Au substituting for Hf at the I2 intrinsic stacking fault on (0001) in hexagonal Hf (No. 194) was studied in r2SCAN (remark: this method missed its lab check), where its change in the fault energy per 1% of sites (estimated for a dilute random solution) equals -22.8 mJ/m².